DFT results

We ran DFT-PBEsol on K2MgNiF6 (space group Fm-3m) (at 5 gigapascals) and found that its magnetization M is 0.2 Bohr magnetons per atom. When MnCoNi2 (space group Pmm2) is calculated with LAK, the magnetization M is 1.7 Bohr magnetons per atom. We ran DFT-PBE on Ag2NiSn (space group Fm-3m) (in the Cu2NiSn lattice) and found that its magnetization M is 0.0 Bohr magnetons per atom. We ran optB88-vdW on Fe2Co3PtNi6 (space group Pm) (+2% isotropic strain within the (010) plane) and found that its magnetization M is 1.2 Bohr magnetons per atom. We ran vdW-DF-cx on Bi2RuFeO6 (space group R3) (+3% isotropic strain within the (0001) plane) and found that its magnetization M is 0.4 Bohr magnetons per atom. We ran PBE+U on TlMnF4 (space group P-43m) and found that its magnetization M is 0.0 Bohr magnetons per atom. When VSnS3Se (space group P3m1) is calculated with DFT-PBE, the magnetization M is 0.2 Bohr magnetons per atom. When K3CrF7 (space group P4/mbm) (spins alternating (100) planes) is calculated with DFT-PBE, the magnetization M is 0.0 Bohr magnetons per atom.